Simulation summary

InGaZnO₄ with an amorphous structure, O atom (bonded to 1 In, 1 Ga and 2 Zn; 3.10 Å from the defect) at an O vacancy holding one H (charge -1; as H on metal; the missing O was bonded to 2 In, 1 Ga and 1 Zn; nearest metals In at 1.8 Å, Zn at 1.9 Å, Ga at 2.3 Å, In at 2.6 Å and Zn at 3.0 Å) / HSE06 on r2SCAN geometries (remark: such values missed their lab check; a learned potential made the glass; it may ionize in a larger cell; metals trap two of the electrons, and in HSE06 such forms are almost never as stable as charge +1; the sign means little, as η is near 1) / C_Q (e²qQ/h) of ¹⁷O -2.28 MHz
the reactant complex of the gas-phase reaction Ru(C2H5)Cp(CO)2 + Si(OH)2(OSiH3)2 → Ru(OSi(OH)(OSiH3)2)Cp(CO)2 + C2H6, singlet; second reactant: a molecular model of a geminal silanol; surface modeled: silica / r2SCAN-D4//ωB97X-D3(BJ) (remark: not checked against measurements) / enthalpy at 298 K with respect to the infinitely separated reactants -24.2 kJ mol⁻¹
β-Si₃N₄(101̄0) bearing 4.5 NH₂ and 4.5 NH per nm², following the adsorption of 3.0 HCl per nm², cell area 1.32 nm² / r2SCAN+rVV10 / back bonds broken per computational cell 0
reaction Ni(Me-amd)2(g) + 3 Al(CH3)3(g) → NiAl(s) + 2 Al(Me-amd)(CH3)2(g) + 5 CH3(g), Me-amd: N,N'-dimethylacetamidinate / RPBE//rev-vdW-DF2 (remark: this method missed its lab check, putting depositions too far uphill) / reaction energy (electronic) 3.45 eV / Gibbs reaction energy at 200 °C, all gases at 1 bar each 1.29 eV / Gibbs reaction energy at 300 °C, all gases at 1 bar each 0.91 eV / Gibbs reaction energy at 400 °C, all gases at 1 bar each 0.54 eV
bare, unpassivated (100) TiN, In atom (bonded to 3 Cl) of intact adsorbed InCl3, surface coverage 0.86 nm⁻² / r2SCAN ΔSCF on r2SCAN+rVV10 geometries (remark: not checked against measurements; partly dissociated, with a bond stretched by over 18%) / initial-state In 3d5/2 binding energy shift (vs. In bound to 3 Cl in gaseous InCl₃, work function of the adsorbate-free surface added) -3.59 eV
ordered Hf₀.₅Zr₀.₅O₂ (Pc, no. 7), C_{O}-La_{Zr}, ferroelectric orthorhombic phase with alternating (001) planes of Hf and Zr, q = 0, S = 1/2, at the O site neighboring 1 Hf and 2 Zr at 2.11 Å on average, near-C1 symmetry / HSE06 / total spin population on the C atoms 0.69 electrons / total spin population on the Hf atoms 0.01 electrons / total spin population on the La atoms 0.02 electrons / total spin population on the O atoms 0.25 electrons / total spin population on the Zr atoms 0.03 electrons
hydroxylated hexagonal La2O3(0001), with 10.0 OH per nm², band of the O-H stretch of hydrogen-bonded OH bonded to three La (one mode per cell) at the reacting site after the step O-H* + O-HfCl3* → (O)2HfCl2* + HCl (earlier: HfCl4 binds at O-H and loses Cl as HCl), 1.2 nm² cell / PBEsol (remark: not checked against measurements; one of several forms of this termination; the product may have lower forms) / out-of-plane IR intensity per cell 80 km/mol
GaN(0001), with three Cl for every four top Ga atoms, one impact of a neutral 35 eV Ar atom, incident along the normal, aimed at a point 0.1 Å from the middle of the widest gap between the top atoms, on a line that passes 0.89 Å from Ga 0.1 Å below the top and 0.96 Å from N 0.7 Å below the top, slab at 0 K, depths below the host's highest atom, negative above it / r2SCAN molecular dynamics (remark: one trajectory, not a mean) / depth of the projectile at t = 1 fs -4.77 Å / depth of the projectile at t = 6 fs -4.12 Å / depth of the projectile at t = 11 fs -3.47 Å / depth of the projectile at t = 16.1 fs -2.83 Å / depth of the projectile at t = 21.5 fs -2.18 Å / depth of the projectile at t = 27 fs -1.53 Å
amorphous In-Ga-O with In:Ga = 2:1, In atom (bonded to 6 O; 3.15 Å from the defect) at interstitial H (charge +1; as a hydroxyl; nearest metals Ga at 2.6 Å, In at 2.7 Å, In at 2.8 Å, In at 2.8 Å and Ga at 3.1 Å) / HSE06 on r2SCAN geometries (remark: such values missed their lab check, which had only other elements; a learned potential made the glass) / ¹¹⁵In quadrupole coupling C_Q (eQV_zz/h) 230 MHz
rutile SnO2 (P42/mnm), Sb on Sn's site next to a vacancy of Sn, charge -2, spin 1/2, about C1 symmetry, nucleus: Sb with 6 O at 1.88 to 2.07 Å, part of the defect, 5.11 Å from the atom with the most spin / HSE06 (remark: not fully relaxed) / atomic spin population (Voronoi partitioning) 0.000 electrons
4H-carborundum, Mg_{Si}-Fᵢ, 4H polytype, charge +1, C1 but nearly Cs symmetry, local vibrational mode: the 5th highest of 5, mostly of atoms other than the defect's F and Mg, in a phonon gap / r2SCAN (remark: its lab check passed, but had no case like this; the ground state's spin is unsure) / ω_harm 644 cm^-1
amorphous In-Ga-Zn-O (In:Ga:Zn = 1:1:4), O atom (bonded to 1 In, 1 Ga and 1 Zn; 3.15 Å from the defect) at an O vacancy (charge 0; the missing O was bonded to 3 Zn; nearest metals Zn at 1.6 Å, Zn at 1.7 Å, Zn at 2.1 Å, Zn at 3.0 Å and Zn at 3.0 Å) / LAK on r2SCAN geometries (remark: such values missed their lab check; a learned potential made the glass) / C_Q (e²qQ/h) of ¹⁷O 3.66 MHz
gaseous MoF5(hmds), name: (bis(trimethylsilyl)amido)pentafluoromolybdenum / G0W0@ωB97X-D3(BJ)//ωB97X-D3(BJ) (remark: not checked against measurements) / BE of occupied level 25 (levels counted from the highest, degeneracies grouped) 16.3 eV / BE of occupied level 26 (levels counted from the highest, degeneracies grouped) 16.9 eV / BE of occupied level 27 (levels counted from the highest, degeneracies grouped) 17.3 eV / BE of occupied level 28 (levels counted from the highest, degeneracies grouped) 17.5 eV / BE of occupied level 29 (levels counted from the highest, degeneracies grouped) 17.7 eV / BE of occupied level 30 (levels counted from the highest, degeneracies grouped) 22.5 eV
α-cristobalite SiO2(101) with 4.9 single silanols per nm², band of the skeletal bend at C bonded to three C and Ru (the 3rd highest in wavenumber of 4 such; 2 modes per cell) at the reacting site after the step O-H* + Ru(EtCp)(dmpd) → O-Ru(dmpd)* + EtCpH (dmpd = 2,4-dimethylpentadienyl), 1.6 nm² cell / PBEsol (remark: not checked against measurements; the product may have lower forms; rough, from few k-points) / total in-plane IR intensity per cell (both components added) 4.8 km/mol
argutite (germanium oxide), diffusion of germanium-site niobium via germanium vacancies, path: the lowest for long-range travel along one line, charge -3 / r2SCAN (remark: not checked against measurements) / activation energy for migration 4.25 eV
Re_6/ML-WS₂ (ML = monolayer), putative global minimum, unreacted with the surface / rev-vdW-DF2 (remark: the same calculation in r2SCAN+rVV10 missed its lab check; rests on an intact structure that is metastable against reacting with the surface) / splitting energy into 4-atom + 2-atom adsorbed clusters 5.62 eV / splitting energy into 3-atom + 3-atom adsorbed clusters 6.03 eV
alpha-aluminium oxide, Os_{Al}, charge +3, spin 1, about C1 symmetry, nucleus: Al with 6 O at 1.78 to 2.17 Å, 2.92 Å from the atom with the most spin / HSE06 (remark: the isotropic part lacks core polarization) / ²⁷Al Fermi contact coupling A_iso 6.08 MHz / ²⁷Al anisotropic hyperfine constant b (A∥ = a + 2b) 1.12 MHz
(0001) facet of LaF₃, ligand transfer F* + BCl3 → Cl* + BFCl2, which hands Cl to a top La atom (originally bonded to 9 F; already with 1 Cl in place of as many F), cell area 1.33 nm² / transition-state theory on ωB97M-V//r2SCAN+rVV10 (remark: r2SCAN+rVV10 missed its lab check on barriers; a lower path may exist; other bonds change too) / log10(k/s⁻¹) from the adsorbed state at 150 °C 6.1 / log10(k/s⁻¹) from the adsorbed state at 250 °C 7.4 / log10(k/s⁻¹) from the adsorbed state at 350 °C 8.3
substitutional Zr on a top-layer site of the ferromagnetic Ni(111) surface / r2SCAN+rVV10 on rescaled rev-vdW-DF2 geometries (remark: the same calculation in rev-vdW-DF2 missed its lab check on pure metals) / formation energy of substitutional Zr on the Ni site, referenced to solid Zr and ferromagnetic solid Ni -1.24 eV / segregation energy E_seg with respect to the same type of site at a depth of 4.0 Å (negative if this site is favoured) -0.85 eV
pristine Co(0001), Cl atom (in Cl3OW; bonded to W) of reacted WOCl4 (split into Cl3OW (on Co) and Cl (on Co)), surface coverage 1.19 nm⁻² / r2SCAN ΔSCF on r2SCAN+rVV10 geometries (remark: not checked against measurements; other products may be lower) / Cl 2p3/2 BE shift (after adding the work function of the surface without adsorbates, reference: Cl attached to W in WOCl₄ vapor) -2.82 eV / Cl 2p3/2 BE shift, initial-state part (adsorbate-free surface WF added, reference: Cl bonded to W in gas-phase WOCl₄) -0.76 eV / electronic relaxation part of the work-function-corrected chlorine 2p3/2 XPS shift vs. Cl attached to W in WOCl₄ vapour (Φ of the adsorbate-free surface added) -2.06 eV
reaction CH* → C* + H* on Ni-terminated δ-Ni2Si(100) (axes b < a < c) precovered with 13.4 Si per nm², A = 1.05 nm² / RPBE//rev-vdW-DF2 / intrinsic activation energy of the surface step, from the adsorbed reactant 1.98 eV / change in apparent activation energy relative to the clean surface, both measured from the gas phase -0.12 eV
amorphous In-Ga-Zn-O (In:Ga:Zn = 2:3:1), In atom (neighbours O at 2.07, 2.08, 2.23, 2.23, 2.29 and 2.32 Å; nearest metal Ga at 3.00 Å; 2.61 Å from the defect) at interstitial H (charge +1; as a hydroxyl; nearest metals Ga at 2.5 Å, In at 2.6 Å, In at 2.6 Å, In at 2.8 Å and Zn at 3.2 Å) / r2SCAN (remark: such values missed their lab check, which had only other elements; a learned potential made the glass; includes a lasting rearrangement of the glass) / ¹¹⁵In quadrupole coupling C_Q (eQV_zz/h) -310 MHz / asymmetry ηQ of the quadrupole coupling tensor 0.24
pristine Re(0001), ordered monolayer of the carboxylic acid C19H38O2 (R-COOH → RCOO* + ½ H2, R = octadecyl) / rev-vdW-DF2 (remark: this kind of calculation missed its lab check) / surface density that minimises the energy per adsorbed molecule (3.81, 4.36 and 5.08 compared) 4.36 molecules/nm²
OH-covered monoclinic HfO₂(1̄11) (2.3 terminal OH nm⁻², 2.3 bridging OH nm⁻²), band of the O-H stretch of OH bonded to Hf (one mode per cell) at the reacting site before the step O-H* + Si2Cl6 → O-Si(SiCl3)Cl2* + HCl (SiCl3 = trichlorosilyl), simulation cell of 1.3 nm² / r2SCAN+rVV10 (remark: not checked against measurements) / out-of-plane IR intensity per cell 13 km/mol
m-zirconium oxide, La_{Zr}-Si_{Zr}, charge 0, spin 1/2, about C1 symmetry, nucleus: Zr with 7 O at 2.03 to 2.24 Å, 2.22 Å from the atom with the most spin / PBEsol on HSE06 geometries (remark: a lower, rearranged state exists) / ⁹¹Zr quadrupole coupling constant CQ 29.8 MHz / atomic spin population (Voronoi partitioning) -0.007 electrons
Nb3Al (Pm-3n), free-standing 0.45 nm diameter [111] nanowire, 8 atoms per repeat, as Al2Nb6, 300 K, current along the wire / RPBE on rescaled r2SCAN geometries (remark: not checked against measurements; partly reconstructed from the ideal cut; functionals differ widely on its moments) / conductance in the ballistic limit 0.997 G₀ / area-specific ballistic conductance G_bal/A 0.487 ×10¹⁵ S/m² / bulk-normalized ballistic conductance per area 0.484 / fraction of bulk conductivity at the same constant scattering time 0.530 / relative contribution of the majority spin channel to the total ballistic conductance 50 %
In₀.₅Ga₀.₅As(110) (clean surface), etch step *GaBr + HBr(g) → *GaBr-Br + H (on 1 As), where Br is shared with Ga (HBr splitting its H-Br bond; once the site has reacted with 1 HBr), in-plane cell area of 1.46 nm² / r2SCAN+rVV10 (remark: its k-points omit Γ, so the gap may be too wide; the alloy is an ordered stand-in) / theoretical band gap of the thin slab before the reaction step, including surface states 1.64 eV / theoretical bandgap of the thin slab with surface states in the adsorbed-product configuration 1.59 eV
wolfram (Im3̄m, no. 229), sulfur atoms randomly occupying tungsten lattice sites, c = 3.0/100 per lattice site, no phonons, direction-averaged / LDA + Kubo-Greenwood on PBEsol geometries (remark: spin-orbit coupling, which is left out, would probably raise it) / residual resistivity ρ0 33.6 μΩ-cm / ρ_res/c (c = defect concentration) 11 μΩ cm per % of sites
pristine (110) face of RuAl, ordered monolayer of the thiol C2H6S (R-SH → RS* + ½ H2, R = ethyl), 5.32 molecules/nm², 2 per cell / rev-vdW-DF2 (remark: this kind of calculation missed its lab check; r2SCAN+rVV10's magnetism here may be an artefact; such changes were mostly too negative) / work-function modification Δϕ due to the coating -1.38 eV
polar orthorhombic ZrO₂ (space group Pca2_1) with 6.25% of the cations replaced by Sc and 3.12% of the anions replaced by Cl, all stresses relaxed to zero, one SQS model Zr₃₀Sc₂O₆₂Cl₂, homogeneous (not domain-wall) switching with polar and spacer layers swapped / PBEsol (remark: not checked against measurements) / polarization switching barrier 60.1 meV per formula unit / energy difference between the reversed and initial states at fixed dopant positions 56.0 meV per formula unit / ferroelectric polarization Ps along c, half of the total reversal 2P_s 45.2 μC/cm²
zircon-type hafnium(IV) silicate, Co_{Hf}, total magnetic moment 5 μB for q = 0 and 4 μB for q = -1 / r2SCAN (remark: such energies were too low in their lab check) / Eem for electron capture at q = 0 (vertical, if radiative) 4.74 eV / vertical photoionization energy for hole emission from charge state 0 1.25 eV
surface reaction hfac(ads) + HCOOH(ads) → Hhfac(ads) + HCOO(ads) on Ir(100), Hhfac: hexafluoroacetylacetone (enol), hfac: hexafluoroacetylacetonate / rev-vdW-DF2 / dTS(O-H), breaking bond 1.23 Å / oxygen-hydrogen distance in the activated complex (bond being formed) 1.20 Å / rigid-slab imaginary frequency at the first-order saddle point, given as a positive number 856 cm^-1 / total net Bader charge of the adsorbed species in the TS geometry -1.19 e / zero-point energy contribution to the forward activation barrier -0.10 eV